Computed values

trigonal Ba-Au-Bi compound Ba13Au14Bi14 (P-3), compare: mixture
functional: LDA against the same mixture relaxed again
energy above the competing phase assemblage in the local-density approximation: 38 meV per atom

rhombohedral CaZnO2 (calcium zinc oxide) (R-3m)
functional: HSEsol
ΔE_f: -2.14 eV/atom